Simulation summary

gas-phase reaction V(NHtBu)4 → V(NHtBu)3 + NHtBu by PBE0-D3(BJ) → V-N bond length to the leaving ligand in the reactant 1.858 Å, total Mayer-Wiberg bond order to the leaving ligand 0.97, relaxed stretching force constant of the bond being broken 309 N/m, q_Bader(LG), reactant (LG = leaving group) -0.50 e, electronic bond dissociation energy without fragment relaxation 336 kJ/mol